DFT results

Task: estimate the transition-state theory on rev-vdW-DF2//r2SCAN+rVV10 result for the reaction O-H* + SiMe2(nOct)(NMe2) → O-SiMe2(nOct)* + HNMe2 (SiMe2(nOct)(NMe2) = (dimethylamino)dimethyl(octyl)silane) on methylated a-SiO2 representing SiOCH, with surface densities of 2.8 nm⁻² for Si-CH3 and 1.4 nm⁻² for OH (2.90 nm² slab cell, gas phase at 10 Pa) (remark: this method missed its lab check on sticking probabilities; one patch of a glass that a learned potential made; the slab may have a lower form).
Answer: Arrhenius activation energy at 250 °C, relative to the adsorbed state 0.69 eV, log10[k(250 °C)/s⁻¹] for the adsorbed precursor state reacting 5.1, base-10 logarithm of the reverse rate coefficient in s⁻¹ at 250 °C -0.6 and log10 of the reaction probability at 250 °C -7.1

Q: What does transition-state theory on rev-vdW-DF2//r2SCAN+rVV10 give for the reaction Hf(OiPr)4 → C12H27HfO4* + H* (by C-H scission; Hf(OiPr)4 = tetraisopropoxohafnium) at a full inhibitor layer of butanethiol (bound by BuSH → C4H9* + S* + ½ H2; 2.7 per nm²), less one molecule per cell, on W (110), bare (1.48 nm² slab cell, gas phase at 10 Pa) (remark: not checked against measurements; a higher saddle may lie on the way; an unconfirmed saddle; the inhibitors move aside, over an unknown barrier; with estimated vibrations)?
A: The Arrhenius activation energy at 250 °C, relative to the adsorbed state is 1.10 eV, the log10[k(250 °C)/s⁻¹] for the adsorbed precursor state reacting is 1.8 and the log10 of the reaction probability at 250 °C is -3.8.

Q: What does transition-state theory on ωB97M-V//r2SCAN+rVV10 give for the reaction BuSH → SBu* + H* (by S-H scission, opening one of the surface's Si-Si bonds; BuSH = butanethiol) on H/Si(100)-(2×1) at one H per dimer atom (1.18 nm² slab cell, gas phase at 10 Pa) (remark: r2SCAN+rVV10 missed its lab check on sticking probabilities)?
A: The Arrhenius activation energy at 250 °C, relative to the adsorbed state is 1.51 eV, the log10[k(250 °C)/s⁻¹] for the adsorbed precursor state reacting is -2.3, the base-10 logarithm of the reverse rate coefficient in s⁻¹ at 250 °C is -6.2 and the log10 of the reaction probability at 250 °C is -15.4.

Task: estimate the transition-state theory on rev-vdW-DF2//r2SCAN+rVV10 result for the reaction Hf(OiPr)4 → C12H27HfO4* + H* (by C-H scission; Hf(OiPr)4 = tetraisopropoxohafnium) at a full inhibitor layer of (dimethylamino)trimethylsilane (bound by SiMe3(NMe2) → SiC5H14N* + ½ H2; 1.9 per nm²) on Ru (0001), bare (1.57 nm² slab cell, gas phase at 10 Pa) (remark: not checked against measurements; an unconfirmed saddle; the inhibitors move aside, over an unknown barrier; with estimated vibrations).
Answer: Arrhenius activation energy at 250 °C, relative to the adsorbed state 0.18 eV, log10[k(250 °C)/s⁻¹] for the adsorbed precursor state reacting 9.7, base-10 logarithm of the reverse rate coefficient in s⁻¹ at 250 °C 8.2 and log10 of the reaction probability at 250 °C -9.4

Task: estimate the transition-state theory on rev-vdW-DF2//r2SCAN+rVV10 result for the reaction OH* + OctSH → C8H17S* + H2O (OctSH = 1-octanethiol) on amorphous Al2O3 with 7.2 OH/nm² (2.22 nm² slab cell, gas phase at 10 Pa) (remark: this method missed its lab check on sticking probabilities; a lower path may exist; one patch of a glass that a learned potential made; the slab has a lower form).
Answer: Arrhenius activation energy at 250 °C, relative to the adsorbed state 1.01 eV, log10[k(250 °C)/s⁻¹] for the adsorbed precursor state reacting 2.4, base-10 logarithm of the reverse rate coefficient in s⁻¹ at 250 °C 12.1 and log10 of the reaction probability at 250 °C -7.0

Task: estimate the transition-state theory on r2SCAN+rVV10 result for the reaction [CH3O3S]* + Ru(tmm)(CO)3 → [CH3O3S]Ru(tmm)(CO)2* + CO (Ru(tmm)(CO)3 = tricarbonyl(trimethylenemethane)ruthenium) at a full inhibitor layer of methanesulfonic acid (bound by MeSO3H + NH2* → CH3SO3* + NH3; 3.4 per nm²) on a-Si3N4 surface bearing 4.3 NH2 groups and 4.3 NH groups per nm² (1.16 nm² slab cell, gas phase at 10 Pa) (remark: not checked against measurements; an unconfirmed saddle; its edge-sharing tetrahedra may be unusually reactive; one patch of a glass that a learned potential made; the slab has a lower form; with estimated vibrations).
Answer: Arrhenius activation energy at 250 °C, relative to the adsorbed state 1.95 eV, log10(A / s⁻¹) for the reaction from the adsorbed state at 250 °C 13.5, log10[k(250 °C)/s⁻¹] for the adsorbed precursor state reacting -5.4, base-10 logarithm of the reverse rate coefficient in s⁻¹ at 250 °C 9.5 and log10 of the reaction probability at 250 °C -17.5

Task: estimate the transition-state theory on optB88-vdW//r2SCAN+rVV10 result for the reaction MoO2Cl2 → MoO2Cl2* (between the inhibitors) at a full inhibitor layer of trimethoxy(propyl)silane (bound by Si(nPr)(OMe)3 → SiC5H13O2* + CH2O* + ½ H2; 2.0 per nm²) on Mo (110), bare (1.54 nm² slab cell, gas phase at 10 Pa) (remark: not checked against measurements; from a constrained structure, not a true saddle; the adsorbed precursor is ionized, so this holds only at about one per cell; the top may be a constrained point on the way into the layer; with estimated vibrations).
Answer: Arrhenius activation energy at 400 °C, relative to the adsorbed state 0.11 eV and log10[k(400 °C)/s⁻¹] for the adsorbed precursor state reacting 11.0

Task: estimate the transition-state theory on r2SCAN+rVV10 result for the reaction Hf(NMe2)4 → C8H23HfN4* + H* (by C-H scission; Hf(NMe2)4 = tetrakis(dimethylamido)hafnium) at a full inhibitor layer of pyridine (bound by pyridine → C5H4N* + ½ H2; 4.7 per nm²) on Cu (111), bare (1.48 nm² slab cell, gas phase at 10 Pa) (remark: not checked against measurements; the inhibitors move aside, over an unknown barrier; with estimated vibrations).
Answer: Arrhenius activation energy at 250 °C, relative to the adsorbed state 2.56 eV, log10(A / s⁻¹) for the reaction from the adsorbed state at 250 °C 9.9, log10[k(250 °C)/s⁻¹] for the adsorbed precursor state reacting -14.8 and log10 of the reaction probability at 250 °C -28.7

Task: estimate the transition-state theory on optB88-vdW//r2SCAN+rVV10 result for the reaction [C4H9O3P]H* + Hf(NEtMe)4 → [C4H9O3P]Hf(NEtMe)3* + HNEtMe (Hf(NEtMe)4 = tetrakis(ethylmethylamido)hafnium) at a full inhibitor layer of butylphosphonic acid (bound by BuPO3H2 + OH* → PC4H10O3* + H2O; 3.3 per nm²), less one molecule per cell, on amorphous HfO2 with 6.7 OH/nm² (1.19 nm² slab cell, gas phase at 10 Pa) (remark: not checked against measurements; an unconfirmed saddle; one patch of a glass that a learned potential made; with estimated vibrations).
Answer: Arrhenius activation energy at 250 °C, relative to the adsorbed state 0.71 eV, log10[k(250 °C)/s⁻¹] for the adsorbed precursor state reacting 4.3 and log10 of the reaction probability at 250 °C -0.2

Q: What does transition-state theory on rev-vdW-DF2//r2SCAN+rVV10 give for the reaction [C5H7O2]* + Ru(tmm)(CO)3 → [C5H7O2]Ru(tmm)(CO)2* + CO (Ru(tmm)(CO)3 = tricarbonyl(trimethylenemethane)ruthenium) at a full inhibitor layer of acetylacetone (enol) (bound by Hacac + OH* → C5H7O2* + H2O; 2.8 per nm²) on native copper oxide modeled as Cu2O(100) with 5.6 bridging OH nm⁻² (1.43 nm² slab cell, gas phase at 10 Pa) (remark: not checked against measurements; an unconfirmed saddle; with estimated vibrations)?
A: The Arrhenius activation energy at 250 °C, relative to the adsorbed state is 2.13 eV, the log10[k(250 °C)/s⁻¹] for the adsorbed precursor state reacting is -8.2, the base-10 logarithm of the reverse rate coefficient in s⁻¹ at 250 °C is 5.1 and the log10 of the reaction probability at 250 °C is -23.4.

Task: estimate the transition-state theory on r2SCAN+rVV10 result for the reaction C4H12NSi* + H2 → C4H13NSi + H* at a full inhibitor layer of bis(dimethylamino)dimethylsilane (bound by SiMe2(NMe2)2 → SiC4H12N* + C2H6N*; 1.1 per nm²) on pristine TiN(100) (1.78 nm² slab cell, gas phase at 10 Pa) (remark: this method missed its lab check on layers' densities and losses; its electronic state is in doubt; other bonds change too).
Answer: Arrhenius activation energy at 250 °C, relative to the adsorbed state 2.39 eV, log10(A / s⁻¹) for the reaction from the adsorbed state at 250 °C 13.2, log10[k(250 °C)/s⁻¹] for the adsorbed precursor state reacting -9.9, base-10 logarithm of the reverse rate coefficient in s⁻¹ at 250 °C -1.9, −kB d ln k_des/d(1/T) of the gaseous product at 250 °C 1.15 eV and base-10 logarithm of the Arrhenius A factor for release of the gaseous product from the surface, in s⁻¹, at 250 °C 18.9